First-principles data

PET-OMat-S (machine-learned potential) gives MnPtTe₂ (Pmma) (under uniaxial strain of +1% in the [100] direction) a strain energy of 0.554 meV/atom and a σ (uniaxial, tension positive) of 0.803 GPa. MACE-MPA-0 (machine-learned potential) gives mikasaite (Fe₂S₃O₁₂) ((0001) in-plane biaxial strain of +2%, no out-of-plane cell relaxation) a strain energy of 3.271 meV/atom and an avg. in-plane stress (+ = tension) of 1.879 GPa. DFT (PBEsol) predicts that PtNiAl2 (P21) (+1.6% biaxial strain in the (010) plane) has a strain energy of 6.390 meV/atom and an avg. in-plane stress (+ = tension) of 4.776 GPa. SevenNet-l3i5 (machine-learned potential) gives HfMoN₂ (P3̄m1) (biaxially strained by +0.8% in the (112̄0) plane) a strain energy of 2.155 meV/atom and an avg. in-plane stress (+ = tension) of 3.882 GPa. PET-MAD-S 1.6 (machine-learned potential) predicts that Cr₄GaAlC₂ (P6̄m2) (biaxially strained by -1% in the (0001) plane) has a strain energy of 3.068 meV/atom and an avg. in-plane stress (+ = tension) of -4.477 GPa. PET-OMAD-S (machine-learned potential) predicts that Hf₃NbN₄ (R3̄m) (biaxially strained by -1% in the (0001) plane) has a strain energy of 2.781 meV/atom and an avg. in-plane stress (+ = tension) of -3.954 GPa. MACE-MPA-0+D3(BJ) (machine-learned potential) gives Ga₂Al₂GeO₈ (C2/m) (under uniaxial strain of +1.2% in the [001] direction) a strain energy of 1.063 meV/atom and a σ (uniaxial, tension positive) of 2.663 GPa. DFT (PBEsol) gives Sc₂InAlO₆ (R3) ((0001) in-plane biaxial strain of +2%, no out-of-plane cell relaxation) (remark: doubtful: two programs disagree under PBEsol) a strain energy of 12.54 meV/atom. PET-OMAD-S (machine-learned potential) gives In₇AlN₈ (Pm) (biaxially strained by -0.5% in the (001) plane) a strain energy of 0.613 meV/atom and an avg. in-plane stress (+ = tension) of -1.311 GPa. MACE-MPA-0+D3(BJ) (machine-learned potential) gives Hf2ZrSnS8 (P2/m) (+3.6% biaxial strain in the (001) plane, other dimensions held) a strain energy of 29.43 meV/atom and an avg. in-plane stress (+ = tension) of 5.382 GPa. EDIP (force field) predicts that moissanite-6H (silicon carbide) (applied [112̄0]–[0001] shear of +3.6%) has a strain energy of 5.922 meV/atom and a shearing stress of 5.033 GPa. GFN1-xTB (tight binding) gives InGa3N4 (P3m1) (+0.5% biaxial strain in the (0001) plane) a strain energy of 0.424 meV/atom and an avg. in-plane stress (+ = tension) of 0.936 GPa. SevenNet-l3i5+D3(BJ) (machine-learned potential) predicts that Si2COS (Cc) (-2.4% uniaxial strain along [010], other dimensions held) has a strain energy of 1.808 meV/atom and a σ (uniaxial, tension positive) of -1.531 GPa. DFT (PBEsol) predicts that dicalcium ruthenate (Cmce) (biaxially strained by +2% in the (001) plane) (remark: doubtful) has a strain energy of 6.086 meV/atom and an avg. in-plane stress (+ = tension) of 4.142 GPa. PET-OMat-S (machine-learned potential) gives 4H-germanium (biaxially strained by +1% in the (0001) plane) a strain energy of 2.007 meV/atom and an avg. in-plane stress (+ = tension) of 1.313 GPa. MEAM (force field) predicts that Co₅Pd₃ (Pm) ((100) in-plane biaxial strain of +1%, no out-of-plane cell relaxation) has a strain energy of 3.922 meV/atom and an avg. in-plane stress (+ = tension) of 4.848 GPa. DFT (PBEsol) predicts that BaSrSb₄O₁₂ (P2/m) (under uniaxial strain of +0.75% in the [100] direction) has a strain energy of 0.365 meV/atom and a σ (uniaxial, tension positive) of 1.090 GPa. DFT (PBEsol) predicts that PbSn₄S₅ (I4/mmm) ((001) in-plane biaxial strain of +1.6%, no out-of-plane cell relaxation) has a strain energy of 5.902 meV/atom and an avg. in-plane stress (+ = tension) of 2.421 GPa. AM05 predicts that cubic lithium sulphide (biaxially strained by +2% in the (001) plane) has a strain energy of 3.475 meV/atom and an avg. in-plane stress (+ = tension) of 1.766 GPa. MACE-MPA-0 (machine-learned potential) gives FeCo₃ (P4/mmm) ((001) in-plane biaxial strain of +2%, no out-of-plane cell relaxation) (remark: doubtful: it relaxed to a cell whose proportions differ from the given one's by over 8%) a strain energy of 9.481 meV/atom and an avg. in-plane stress (+ = tension) of 6.607 GPa. PET-MAD-S 1.6 (machine-learned potential) gives CoNi₄Cu₅ (P6̄m2) (biaxially strained by -2.25% in the (0001) plane) a strain energy of 15.30 meV/atom and an avg. in-plane stress (+ = tension) of -10.66 GPa. DFT (PBEsol) gives α-sodium hydroxide (biaxially strained by +1.5% in the (001) plane) a strain energy of 0.773 meV/atom and an avg. in-plane stress (+ = tension) of 0.948 GPa. PET-OMat-S (machine-learned potential) predicts that ZrTi₃Si₂Ge₂ (Pm) (biaxially strained by -0.5% in the (001) plane) has a strain energy of 0.603 meV/atom and an avg. in-plane stress (+ = tension) of -1.172 GPa. GFN1-xTB (tight binding) predicts that Ge₃Si (P3m1) (biaxially strained by +0.75% in the (0001) plane) has a strain energy of 1.233 meV/atom and an avg. in-plane stress (+ = tension) of 1.107 GPa. DFT (PBE) predicts that Y2Sc3N5 (C2/m) (+3.6% shear strain between [001] and [010]) has a strain energy of 6.839 meV/atom and a shearing stress of 4.731 GPa. rev-vdW-DF2 gives boron arsenide (P6₃/mmc) (under uniaxial strain of +4.5% in the [112̄0] direction) a strain energy of 32.72 meV/atom and a σ (uniaxial, tension positive) of 12.34 GPa. MACE-MPA-0+D3(BJ) (machine-learned potential) predicts that beta-lithium gallium oxide (-1.5% [010] uniaxial strain, lateral dimensions fixed) has a strain energy of 1.155 meV/atom and a σ (uniaxial, tension positive) of -2.294 GPa. DFT (PBEsol) gives BaSrZrSnO₆ (F4̄3m) (under uniaxial strain of -1.5% in the [001] direction) a strain energy of 2.835 meV/atom and a σ (uniaxial, tension positive) of -4.377 GPa. CHGNet 0.3.0 (machine-learned potential) gives CaNi₄O₈ (R3̄m) (biaxially strained by -1.2% in the (0001) plane) a strain energy of 1.874 meV/atom and an avg. in-plane stress (+ = tension) of -1.671 GPa. PET-MAD-S 1.6 (machine-learned potential) gives pre-perovskite lead titanium oxide (under uniaxial strain of +1% in the [001] direction) a strain energy of 0.740 meV/atom and a σ (uniaxial, tension positive) of 1.579 GPa. MACE-MPA-0 (machine-learned potential) gives NbW₃ (Cmmm) (biaxially strained by +1.5% in the (001) plane) a strain energy of 10.87 meV/atom and an avg. in-plane stress (+ = tension) of 6.791 GPa. DFT (PBEsol) predicts that cubic perovskite BaMoO₃ (biaxially strained by -1% in the (110) plane) has a strain energy of 2.804 meV/atom and an avg. in-plane stress (+ = tension) of -3.442 GPa.